* Mg2Ag6Ga [P42/mnm]: r²SCAN worst-axis resistivity scaling figure of merit ρ0 × λ 16.0 ×10⁻¹⁶ Ω m²
* La3Mg2Pt2AuIn [Amm2]: r²SCAN worst-axis resistivity scaling figure of merit ρ0 × λ 37.0 ×10⁻¹⁶ Ω m²
* Nb3Pd2Cu [P4/mmm]: r²SCAN worst-axis resistivity scaling figure of merit ρ0 × λ 12.8 ×10⁻¹⁶ Ω m²
* Ba1 Cu1 Ni2 [R3̄m, no. 166]: r²SCAN worst-axis resistivity scaling figure of merit ρ0 × λ 60.5 ×10⁻¹⁶ Ω m²
* Ga2 La1 Ni5 [Immm, no. 71]: r²SCAN worst-axis resistivity scaling figure of merit ρ0 × λ 19.0 ×10⁻¹⁶ Ω m²
* Co3 Pd1 Sc2 [P6₃/mmc, no. 194]: r²SCAN worst-axis resistivity scaling figure of merit ρ0 × λ 22.3 ×10⁻¹⁶ Ω m², charge-current spin polarization Pj 33 %
* Au4 Mg3 [I4/mmm, no. 139]: r²SCAN worst-axis resistivity scaling figure of merit ρ0 × λ 12.0 ×10⁻¹⁶ Ω m²
* Au4 Ca1 Hf1 [P4/mmm, no. 123]: r²SCAN worst-axis resistivity scaling figure of merit ρ0 × λ 33.0 ×10⁻¹⁶ Ω m²
* Ga1 Hf5 Sb3 [P6₃/mcm, no. 193]: r²SCAN worst-axis resistivity scaling figure of merit ρ0 × λ 40.2 ×10⁻¹⁶ Ω m²
* Zr2Ni3Si [R-3m]: r²SCAN worst-axis resistivity scaling figure of merit ρ0 × λ 18.2 ×10⁻¹⁶ Ω m²
* CaTiNi2 [P4/mmm]: r²SCAN worst-axis resistivity scaling figure of merit ρ0 × λ 17.1 ×10⁻¹⁶ Ω m²
* 6R-tantalum diselenide: r2SCAN+rVV10 worst-axis resistivity scaling figure of merit ρ0 × λ 155 ×10⁻¹⁶ Ω m², charge-current spin polarization Pj 3 %